First-principles data

When the 24 In atoms in low-density a-InGaZnO$_{4}$ model with ρ = 4.75 g·cm⁻³ (defect-free, melt-quenched sample 2) is calculated with r2SCAN with semicore states (remark: such values missed their lab check, which had only other elements; a learned potential made the glass), the mean size of the quadrupole coupling C_Q of ¹¹⁵In (over all) is 232 MHz, the mean size of the quadrupole coupling C_Q of ¹¹⁵In (over the 4 bonded to 4 O) is 211 MHz, the mean size of the quadrupole coupling C_Q of ¹¹⁵In (over the 15 bonded to 5 O) is 222 MHz and the mean size of the quadrupole coupling C_Q of ¹¹⁵In (over the 5 bonded to 6 O) is 279 MHz.
When the reaction C-H* + RuO4 → C-(RuO4·H)* on amorphous SiO2 with 4.1 Si-CH3 per nm² (1.45 nm² cell, gas at 10 Pa) is calculated with transition-state theory on r2SCAN+rVV10 (remark: this method missed its lab check on sticking probabilities; a lower, reacted state exists; may include the release of crowding strain; one patch of a glass that a learned potential made; the product can fall back, so it assumes a further step that takes 1 s; the slab may have a lower form), the log10 of the net rate per site in s⁻¹, ignoring competing reactions (150 °C) is -9.3, the log10 of the net rate per site in s⁻¹, ignoring competing reactions (250 °C) is -7.5, the log10 of the net rate per site in s⁻¹, ignoring competing reactions (350 °C) is -6.2 and the log10 of the net rate per site in s⁻¹, ignoring competing reactions (450 °C) is -5.8.
When the reaction Si-O + NH3 → Si-NH2 + H-O of one molecule with one Si-O bond in Al$_{2}$SiO$_{5}$ in the amorphous state (at one 1.6 Å bond picked for a low product, with the attacked Si bonded to 4 O, and the leaving O to 1 Si and 1 Al at an angle of 156° to the bond, at the transition state) is calculated with r2SCAN+rVV10 (remark: a learned potential made the glass; other bonds change too; the highest of 3 saddles; a higher saddle may lie on the way), the Bader charge of the attacked Si is 3.22 e, the Bader charge of the leaving O is -1.65 e, the Bader charge of the molecule's N is -1.54 e and the Bader charge of the transferred H is 0.53 e.
We ran harmonic transition-state theory on RPBE//rev-vdW-DF2 on the reaction CNH* → CN* + H* on Ni/Si-terminated NiSi(111) and found that its log10 of the forward rate constant in s⁻¹ (200 °C) is 1.9, its log10 of the forward rate constant in s⁻¹ (300 °C) is 3.8, its log10 of the forward rate constant in s⁻¹ (400 °C) is 5.2 and its log10 of the backward rate constant in s⁻¹ (300 °C, per site at unit coverages) is -2.5.